Calculated properties

A (11-20) slab of rhombohedral AlGaPSb in R3m (8.2 Å film) was studied in GGA-PBE (remark: doubtful: it includes the strain energy of another functional's geometry), where its surface formation energy equals 0.48 J/m^2.
Within r²SCAN, a (11-20) slab of trigonal Sn2CuCoNb2 in P3m1 (4.3 Å film) (remark: doubtful: it includes the strain energy of another functional's geometry) is found to have a surface formation energy of 1.31 J/m^2.
Within MACE-MPA-0 (machine-learned potential), a (001) slab of monoclinic Ti2FeS4 in C2/m (10.0 Å film) is found to have a surface formation energy of 1.28 J/m^2.
Within GGA-PBEsol, a (001) slab of NaCl-type BaSe (13.1 Å film) is found to have a surface formation energy of 0.33 J/m^2.
A (0001) slab of hcp Ru in P63/mmc (6.4 Å film) was studied in GGA-PBE (remark: doubtful: it includes the strain energy of another functional's geometry), where its surface formation energy equals 2.54 J/m^2.
Within GGA-PBE, a (11-20) slab of trigonal AlGaN2 in P3m1 (7.9 Å film) is found to have a surface formation energy of 1.91 J/m^2.
The (010) surface of Ga3AlAs4 in Cm (4.1 Å film) was studied in GGA-PBE, where its surface formation energy equals 0.44 J/m^2.
A (001) slab of orthorhombic TiB in Pnma (4.5 Å film) was studied in MACE-MPA-0 (machine-learned potential), where its surface formation energy equals 3.03 J/m^2.